Calculated properties

[DFT-PBEsol] FePt₃Ni₂ in P1̄: E_f = -0.10 eV per atom
[vdW-DF-C09] Hg₂Zn₆S₅Se₃ in R3m, Se-site Cl (ClSe) (site 1 of 3), 1 in every 9 substituted (remark: doubtful: it includes the strain energy of another functional's geometry): substitution energy E_sub = 0.66 eV
[DFT-HSE06] MgGa₂, slab cut parallel to the (0001) plane, approximately 10 Å thick, with Sn on the outermost Ga sites: mean density of states in a window of roughly ±0.2 eV centred on E_F = 0.302 states/eV per atom
[vdW-DF-cx] (001)-oriented YSc₂N₃ surface in P4/nmm, 13.8 Å thick (remark: doubtful: it includes the strain energy of another functional's geometry): surface formation energy = 1.05 J m-2
[DFT-HSE06] CuInO₃ in R3m, O-site F (FO) (site 3 of 3), 1 in every 21 substituted: mean density of states in a window of roughly ±0.4 eV centred on E_F = 0.137 states/eV per atom
[HISS] (110)-oriented B2 iron monosilicide surface, 5.8 Å thick: E_vac − E_F = 4.72 eV
[DFT-PBEsol] Na₂SrPbCl₆ in R3, neutral vacancy on the Na sublattice (VNa) (site 1 of 2), 40-atom cell, chemical potentials of the pure elements: E_f = 4.46 eV
[DFT-PBEsol] HfNb₂VC₄ in I4/mmm: mean density of states in a window of roughly ±0.4 eV centred on E_F = 0.412 states/eV per atom
[BLYP] SnSi4CGe4 in I-4m2, neutral Si vacancy (next to 4 Ge), 50-atom cell: mean density of states in a window of roughly ±0.4 eV centred on E_F = 0.141 states/eV per atom
[DFT-r2SCAN] Co₄Ni in I4/m: C13 = 184.4 GPa, C33 = 285.7 GPa, C44 = 146.0 GPa, maximum local spin moment = 1.942 μ_B, Poisson's ratio ν_H in the Hill approximation = 0.322, v_L (polycrystal) = 6.000 km/s
[BEEF-vdW] Pd₄Au₃ in Immm (remark: doubtful: it includes the strain energy of another functional's geometry): E_f = -0.05 eV per atom
[N12-SX] (110)-oriented InAlAsSb surface in Pmn2₁, 7.5 Å thick: ionization potential (IP) = 5.17 eV